Within PBEsol on HSE06 geometries, the complex formed by a substitutional La impurity at the Zr site and a substitutional Al impurity at the Zr site in monoclinic ZrO2 (charge -1, spin 1/2, about C1 symmetry, nucleus: Zr with 7 O at 2.03 to 2.36 Å, 2.15 Å from the atom with the most spin) (remark: this charge is never the stable one) is found to have a quadrupolar coupling constant of ⁹¹Zr of -39.2 MHz and an integrated spin magnetization in the atom's Voronoi volume of -0.013 electrons.
The complex formed by a Zr vacancy defect and a substitutional W impurity at the Hf site in HfZrO4 [Pc] (polar orthorhombic phase, Hf and Zr in alternate (001) planes, charge -1, spin 1/2, about C1 symmetry, nucleus: Zr with 7 O at 2.00 to 2.29 Å, 2.13 Å from the atom with the most spin) was studied in PBEsol on HSE06 geometries (remark: this charge is never the stable one), where its quadrupolar coupling constant of ⁹¹Zr equals 32.7 MHz and its integrated spin magnetization in the atom's Voronoi volume equals -0.011 electrons.